First-principles data

the reaction MoO2(acac)2* → MoO(acac)2* + O* on Mo(321), acac: acetylacetonate / rev-vdW-DF2 (remark: the barrier may be far too high, as the path may not begin at the reactant's lowest pose) / r(Mo···O) of the scissile bond in the transition structure: 2.25 Å / magnitude of the imaginary frequency at the transition state in the rigid-slab approximation: 86 cm⁻¹ / net QTAIM charge on the adsorbate in the transition state: -2.81 e / ZPVE correction to the forward barrier height: -0.02 eV